DFT results

Nb-Mo-Co compound NbMoCo₄ (F-43m, No. 216); PBEsol; density of states within about 0.4 eV of the Fermi energy: 1.660 states/eV per atom